Task: estimate the r²SCAN+rVV10 result for a freestanding HfO$_2$ membrane with (100) faces and 8 cation layers, derived from the tetragonal P42/nmc polymorph (indexed on a 3.6 × 3.6 × 5.2 Å cell, in-plane lattice relaxed, with areas as cut, bare) (remark: not checked against measurements; the film left that phase as it relaxed, and what it became depends on the search).
Answer: average cation Bader charge in cation layer 1 from the surface (averaged over both surfaces) 2.61 e, average cation Bader charge in cation layer 2 from the surface (averaged over both surfaces) 2.62 e, average cation Bader charge in cation layer 3 from the surface (averaged over both surfaces) 2.63 e and average cation Bader charge in cation layer 4 from the surface (averaged over both surfaces) 2.64 e

Q: What does r²SCAN+rVV10 give for a vacuum-separated Hf$_{0.5}$Zr$_{0.5}$O$_2$ (101) slab containing 4 cation planes and constructed from the non-centrosymmetric orthorhombic structure (space group Pca2_1) (polar axis c, Hf and Zr in alternate planes, with 1 × (OH⁻ added on the positive face and H⁺ added on the negative face) per 37 Å² cell) (remark: not checked against measurements)?
A: The average Bader charge per cation in cation layer 1 from the P+ surface is 2.61 e, the average Bader charge per cation in cation layer 2 from the P+ surface is 2.66 e, the average Bader charge per cation in cation layer 3 from the P+ surface is 2.67 e and the average Bader charge per cation in cation layer 4 from the P+ surface is 2.60 e.

Task: estimate the r²SCAN+rVV10 result for a slab model of the monoclinic ZrO$_2$ (010) surface (P21/c, free-standing, 6 cation layers) (with 1 HF taken up on each face per 27 Å² cell) (remark: not checked against measurements).
Answer: average cation Bader charge in cation layer 1 from the surface (averaged over both surfaces) 2.68 e, average cation Bader charge in cation layer 2 from the surface (averaged over both surfaces) 2.67 e and average cation Bader charge in cation layer 3 from the surface (averaged over both surfaces) 2.67 e